First-principles data

Compound  Symmetry  Case  Functional  Mean phonon thermal conductivity κph at 300 K from the Peierls-Boltzmann equation with a learned interatomic potential [W/m·K]  Phonon thermal conductivity in the direction of highest conductivity at 300 K from Boltzmann transport calculations with an ML potential [W/m·K]  κL along the lowest-κ direction at 300 K (MLIP, BTE) [W/m·K]  Lattice thermal conductivity anisotropy ratio κ_max/κ_min at 300 K (BTE, machine-learned potential)  Average isotopically pure lattice thermal conductivity at 300 K (BTE, machine-learning potential) [W/m·K]  Mean relative phonon linewidth at 300 K (BTE, machine-learning potential) [%]
KAgMgTe2  P3m1  temperature: 300  Boltzmann equation in PET-MAD, on a structure that the potential relaxed and DFT didn't  0.99  1.24  0.48  2.55  1.00  5.9
PdZrSe2S2  P-3m1  temperature: 300  Boltzmann equation in PET-MAD, on a structure that the potential relaxed and DFT didn't  16.63  24.59  0.71  34.74  17.53  1.5
Zn2Pt3O8  R-3m  temperature: 300  Boltzmann equation in PET-MAD, on a structure that the potential relaxed and DFT didn't  23.09  31.35  6.59  4.76  23.53  1.3
MgWN2  P63/mmc  temperature: 300  Boltzmann equation in PET-MAD, on a structure that the potential relaxed and DFT didn't  66.15  83.70  31.06  2.69  75.41  0.4
LaCo3O6  Cmcm  temperature: 300  Boltzmann equation in PET-MAD, on a structure that the potential relaxed and DFT didn't  27.43  38.85  9.72  4.00  27.45  0.6
NaCuCo2O4  P-3m1  temperature: 300  Boltzmann equation in PET-MAD (on a structure that the potential relaxed and DFT didn't)  47.70  63.90  15.3  4.17  48.70  0.6
K2TlAs2  Pnma  temperature: 300  Boltzmann equation in PET-MAD, on a structure that the potential relaxed and DFT didn't  0.35  0.41  0.31  1.31  0.35  4.8